Simulation summary

We ran GFN1-xTB (tight binding) on 2H-Si₀.₅Ge₀.₅ and found that its speed of sound (longitudinal, polycrystalline) is 5.902 km s⁻¹, its aggregate shear-wave velocity VS is 3.227 km s⁻¹ and its Debye temperature from elastic constants is 375.8 K.